At the r2SCAN+U level, BaNi2Sc8O15 (space group Cmc21) shows an energy of formation of -3.4 eV per atom.
At the DFT-r2SCAN level, Zr3SiC (space group Cmcm) shows an energy of formation of -0.9 eV per atom.
At the DFT-r2SCAN level, silver silicide (Ag2Si) (space group Fm-3m) shows a density of 7.42 g/cm³, an energy above competing phases of 280 meV/atom, a cohesive energy of 3.19 eV/atom and a states at Fermi level of 0.37 per eV per atom.
According to Boltzmann equation in r2SCAN, Sr3(BO3)P (space group P63/mmc) has a share of the lattice thermal conductivity that is tunnelling between modes at 300 K by the Boltzmann equation in r2SCAN of 5.88 %, a ratio of the best direction's lattice thermal conductivity to the worst's at 300 K by the Boltzmann equation in r2SCAN of 1.04, a lattice thermal conductivity in r2SCAN at 300 K in the worst direction of 2.93 W/(m K), a mean width of the phonons, as a share of their frequency, at 300 K by the Boltzmann equation in r2SCAN of 2.29 % and a mean lattice thermal conductivity at 300 K by the Boltzmann equation in r2SCAN of 3.01 W/(m K).
According to Boltzmann transport at a constant relaxation time (r2SCAN's bands fitted to HSE06's, with spin-orbit coupling), CuSbS (space group Pnma) (temperature: 300, bands: hse06, doping: 19) has a Seebeck coefficient with 10¹⁹ electrons per cm³ at 300 K from the bands alone of -304 μV/K, a conductivity mass with 10¹⁹ electrons per cm³ at 300 K of 0.41 mₑ, a complexity factor with 10¹⁹ electrons per cm³ at 300 K of 4.1, a peak power factor with electrons at 300 K for 10 fs of 11.0 μW/(cm K²), a peak power factor with electrons at 300 K for 10 fs along the best axis of 21.1 μW/(cm K²) and a ratio of the best axis's peak power factor with electrons at 300 K to the worst axis's at that doping of 6.5.
At the DFT-r2SCAN level, scandium vanadium oxide (ScVO3) (space group Ibca) (remark: the magnetic order is undecided) shows a largest atomic moment of 1.55 μB, a magnetisation of 0.42 T and a lead of parallel spins over the best other order of 0.0 meV per magnetic atom.
According to Boltzmann equation in the hybrid HSE06, TiGeO4 (space group Cmmm) has a share of the lattice thermal conductivity that is tunnelling between modes at 300 K by the Boltzmann equation in HSE06 of 2.57 %, a ratio of the lattice thermal conductivity in HSE06 at 300 K in the best direction to that in the worst of 1.9, a lattice thermal conductivity in HSE06 at 300 K in the worst direction of 14.15 W/(m K), a mean width of the phonons, as a share of their frequency, in HSE06 at 300 K of 2.4 % and a mean lattice thermal conductivity at 300 K by the Boltzmann equation in HSE06 of 19.05 W/(m K).
According to Meep, on r2SCAN, MnCo5Al4 (space group R-3m) has a wire-grid extinction ratio at 365 nm of 29.0 dB and a wire-grid transmittance at 365 nm of 65 %.
At the r2SCAN, with independent particles level, tungsten germanide (WGe2) (space group I4/mmm) shows a film's extinction coefficient k at 365 nm of 3.80 and a film's refractive index n at 365 nm of 3.70.
At the DFT-r2SCAN level, the (150) surface of copper zinc indium sulfide (CuZn3InS5) (space group C2221) shows a surface energy of 0.6 J/m².
According to anisotropic Eliashberg theory in r2SCAN, calcium palladium silicide (CaPd3Si2) (space group C2/m) has a superconducting temperature by anisotropic Eliashberg theory in r2SCAN of 0.0 K.
At the r2SCAN, static, by perturbation theory level, chalcopyrite AgGaSe2 (space group I-42d) shows a powder-averaged static d of 40.326 pm/V and a largest static d for like polarisations of 55.10 pm/V.
According to ensemble Monte Carlo (on r2SCAN's valleys corrected by HSE06, with an input set by hand), copper scandium selenide (CuScSe2) (space group C2/m) (bands: hse06, direction: fastest, kelvin: 300, field: 20, length: 50, deformation: 0.5) (remark: with an input chosen by hand, with imaginary phonons left out, with couplings borrowed from higher states) has a maximum drift velocity of electrons of 0.75 10⁷ cm/s, a field at which electrons reach 90% of their maximum velocity of 140 kV/cm, a drift velocity of electrons at 20 kV/cm of 0.138 10⁷ cm/s, a mean energy of electrons at 20 kV/cm of 0.043 eV, a mean velocity of electrons over their first 50 nm at 20 kV/cm of 0.13 10⁷ cm/s and an electron mobility along the field by Monte Carlo of 72 cm²/(V s).
According to DFT-PBEsol, Ti6AuIn intermetallic (space group Pm-3) has a density of 7.48 g/cm³, an energy above competing phases of 0 meV/atom and a states at Fermi level of 1.07 per eV per atom.
At the r2SCAN+U level, magnesium nickel oxide (Mg2Ni3O8) (space group R-3m) (temperature: 300) shows a lattice thermal conductivity in its best direction at 300 K by the Boltzmann equation in r2SCAN+U of 44.37 W/(m K), a mean lattice thermal conductivity with one isotope of each element at 300 K by the Boltzmann equation in r2SCAN+U of 34.96 W/(m K), a share of the heat-carrying phonons' scattering that is by four-phonon collisions at 300 K by the Boltzmann equation in r2SCAN+U of 2.9 %, a free path beyond which half of the heat is carried at 300 K by the Boltzmann equation in r2SCAN+U of 84.2 nm, a lattice thermal conductivity along a at 300 K by the Boltzmann equation in r2SCAN+U of 44.37 W/(m K) and a lattice thermal conductivity along b at 300 K by the Boltzmann equation in r2SCAN+U of 44.37 W/(m K).
According to DFT-r2SCAN, LaYTe3 (space group Pnma) has a shear modulus of 28 GPa and a Young's modulus of 72 GPa.